1. reactant complex of the gas-phase protolysis TaH3Cp2 + CH3C(O)OH → TaH2(CH3C(O)O)Cp2 + H2, S = 0: ωB97X-D3(BJ) Ta-H bond length (bond that breaks during the reaction) 1.76 Å, Mayer bond order of the Ta–H bond broken in the reaction 0.82, H-O bond length (bond that breaks during the reaction) 0.99 Å, Mayer bond order of the H–O bond broken in the reaction 0.88, Ta–O distance (bond formed in the reaction) 4.00 Å, MBO(Ta–O) for the bond formed during the reaction 0.02